Simulation summary

1. Ba2SO [Pmma], P2/m-ordered, unlike-pair fraction 50%: SevenNet-l3i5 (machine-learned potential) (remark: doubtful: a label or description may not fit the structure that was computed) energy per atom referenced to the Pnnm atomic arrangement -4.089 meV per atom